DFT results

DFT (PBEsol) gives MnCo3Ru2 (Amm2) a formation energy of 0.05 eV/atom. r2SCAN meta-GGA predicts that a (010)-oriented surface of Co-Ga compound Co7Ga3 (C2/m) (4.0 Å film) has a density of states within about 0.2 eV of the Fermi level of 0.688 states/eV per atom, a spin polarisation near the Fermi level of -36.38 % and a largest spin moment on one atom of 2.134 μB. r2SCAN meta-GGA predicts that a (100)-oriented surface of Mg-Pd compound MgPd8 (I4/mmm) (8.3 Å film) has a mean distance to the nearest neighbour of 2.698 Å, a distance between the film's outermost nuclei of 6.822 Å and a shortest distance between two atoms of 2.681 Å. DFT (PBEsol) gives the (100) surface of HgZn4Te5 (I-4m2) (8.7 Å film) an ionization energy of 5.04 eV. rVV10 gives WVS3Te (P3m1) a lattice constant a of 3.310 Å and a lattice constant c of 25.40 Å. rVV10 gives a neutral Se vacancy defect (site 2 of 7) in W3MoSSe7 (Pm) (24-atom cell, from the pure elements) a formation energy of 2.94 eV. r2SCAN meta-GGA predicts that a Ca substitutional on In (11-fold site) in Pd-In compound Pd2In3 (P-3m1) (1 in 18) has a density of states within about 0.4 eV of the Fermi level of 0.289 states/eV per atom. DFT (PBEsol) predicts that a neutral V vacancy (site 2 of 3) in V3Cr3Mn2 (Pmmm) (32-atom cell, from the pure elements) has a formation energy of 3.96 eV. DFT (PBEsol) predicts that a (110)-oriented surface of Mg-Y-Au-Cu compound MgYAuCu (F-43m) (4.7 Å film) has a work function of 3.31 eV. HSEsol+SOC predicts that a (001)-oriented surface of KGeTe3 (P-1) (19.6 Å film) has a calculated band gap of 0.30 eV. r2SCAN+SOC predicts that a (100)-oriented surface of Ca-Au-Bi compound CaAuBi2 (P4/nmm) (11.7 Å film) has a surface energy of 0.49 J/m2. r2SCAN+rVV10 gives a (10-10)-oriented surface of Rh-Co compound Rh7Co2 (P-31m) (7.9 Å film) (remark: not the ground state) a density of states within about 0.2 eV of the Fermi level of 1.225 states/eV per atom, a spin polarisation near the Fermi level of 0.48 % and a largest spin moment on one atom of 2.303 μB. DFT-LDA gives a Lu substitutional on Sn in Ti-Sn compound Ti5Sn3 (P63/mcm) (1 in 12) (remark: doubtful: it includes the strain energy of another functional's geometry) a substitution energy of 2.65 eV. r2SCAN+rVV10 predicts that a neutral Sn-on-Si antisite (next to 2 Ge, 1 Si and 1 Sn) in Sn5Ge3Si6 (P1) (28-atom cell, from the pure elements) (remark: doubtful: it includes the strain energy of another functional's geometry) has a formation energy of -0.06 eV. HSE06 hybrid DFT gives a (11-20)-oriented surface of lead cadmium tin sulfide PbCdSnS3 (P3m1) (4.0 Å film) a calculated smallest direct gap of 2.746 eV. DFT (PBEsol) gives Pd3Te2 (Ibam) a density of states within about 0.2 eV of the Fermi level of 0.622 states/eV per atom. r2SCAN+rVV10 gives a neutral O self-interstitial in barium thallium chromium oxide BaTl2Cr2O8 (R-3m) (26-atom cell) a net spin moment of the cell of 2 μB and a largest spin moment on one atom of 1.528 μB. PBEsol+DMFT gives the Ta-Nb-Zn compound TaNbZn6 (Pmm2) a largest lasting moment of a d shell in the paramagnet of 0.178 μB, a largest instantaneous moment of a d shell of 1.757 μB and a mass enhancement of the quasiparticles of 1.056. DFT (PBEsol) predicts that a neutral Ag-on-Al antisite defect (next to 2 Ag and 10 Al) in Ag-Al compound Ag5Al7 (P2/m) (24-atom cell, Al-rich) (remark: doubtful) has a formation energy of 0.03 eV. r2SCAN+rVV10 gives a Te substitutional on Sb in In4P3Sb (Amm2) (1 in 4) (remark: doubtful: it includes the strain energy of another functional's geometry) a substitution energy of 0.23 eV. r2SCAN+D3(BJ) gives TiVRuSn (F-43m) a density of states within about 0.2 eV of the Fermi level of 0.104 states/eV per atom, a spin polarisation near the Fermi level of -73.90 % and a largest spin moment on one atom of 2.516 μB. r2SCAN meta-GGA predicts that In3GaP2Sb2 (R3m) has a lattice constant a of 4.327 Å and a lattice constant c of 42.54 Å. HSEsol gives the (100) surface of CdZn3O4 (I-42m) (4.7 Å film) an ionization energy of 6.89 eV. SevenNet-0 (machine-learned potential) gives Pb substituting for Ga in BaIrGa2 (P63/mmc) (1 in 16) a substitution energy of 0.67 eV. r2SCAN meta-GGA predicts that the Ti-Ga compound TiGa6 (P63/mmc) has a density of states within about 0.4 eV of the Fermi level of 0.371 states/eV per atom. r2SCAN+SOC predicts that a neutral W vacancy defect (site 2 of 3) in vanadium tungsten nitride VW3N4 (Pmm2) (32-atom cell, from the pure elements) has a formation energy of -2.36 eV. HISS+SOC gives the (100) surface of Pb2HgS3 (C2/m) (6.0 Å film) (remark: doubtful: it includes the strain energy of another functional's geometry) a surface energy of 0.51 J/m2. r2SCAN meta-GGA predicts that the barium tantalum oxide Ba3Ta4O12 (Im-3m) has a formation energy of -3.21 eV/atom. SCAN predicts that the tantalum nickel platinum silicide Ta2NiPtSi2 (P-4m2) (remark: doubtful: it includes the strain energy of another functional's geometry) has an energy of mixing from TaPtSi and TaNiSi in the F-43m structure of -13.83 meV/atom. r2SCAN+SOC predicts that a (001)-oriented surface of Pd-Ni-Sn compound PdNi2Sn4 (C2/m) (10.1 Å film) has a density of states within about 0.2 eV of the Fermi level of 0.551 states/eV per atom. r2SCAN meta-GGA predicts that a neutral Yb vacancy defect in C15 YbIr2 (24-atom cell, Yb-rich) has a formation energy of 4.69 eV. r2SCAN+D3(BJ) gives a sheet of VSiTe (P4/nmm) (1 layer) a work function of 4.54 eV.